{"compound": "MoN", "space_group": "P63/mmc", "method": "DFT (LDA)", "N(E) within ~0.2 eV of E_F [states/eV per atom]": 0.376}